AgAl6 (No. 166), Li dopant on an Ag site (LiAg), on 1 of 4 sublattice sites by DFT-r2SCAN → density of states within about 0.4 eV of the Fermi level 0.319 states/eV per atom
Sn3GeSi10 (No. 8), neutral Si-site vacancy (VSi) (site 6 of 10), 42-atom simulation cell by DFT-r2SCAN → density of states within about 0.4 eV of the Fermi level 0.183 states/eV per atom
NiPt2AgCu4 (No. 25) by DFT-PBEsol → volume 13 Å³ per atom
Sc4AuSeS2 (No. 10), neutral Sc-site vacancy (VSc) (next to 1 Au, 3 S and 2 Se), pure-element reservoirs, 32-atom supercell by DFT-r2SCAN → formation energy 1.5 eV
Ag7Al (No. 225), neutral native Al interstitial (Al_i), 32-site supercell, μ_Al at the Al-rich limit by PET-OMat-S (machine-learned potential) → formation energy 1.3 eV
HfTaGaC (No. 164), In dopant on a Ga site (InGa), on 1 of 8 sublattice sites by DFT-HSE06 → density of states within about 0.4 eV of the Fermi level 0.251 states/eV per atom
SnPt3S3Se5 (No. 6) by GW (G0W0@r2SCAN) → theoretical widest gap near the Fermi level 0.981 eV, theoretical gap between filled and empty levels 0.981 eV
SrRh2SiAs (I4mm) by DFT-r2SCAN → density of states within about 0.2 eV of the Fermi level 0.505 states/eV per atom